Computed values

Y₃Co₂In₄ (P6̄) by HSE => volume 21 Å³/atom
GdOH (R3̄m), (0001) biaxial strain, ε = -1.5% by PBEsol+SOC => net moment 2.3 μB/atom
CuMoFe₂Pt₄ (P4/mmm), (001) biaxial strain, ε = +1.5% by vdW-DF-cx => net moment 0.9 μB/atom
MnPtNi₂ (P4/mmm) by PET-OMat-S (machine-learned potential) (remark: without LO-TO splitting) => top optical phonon 250 cm-1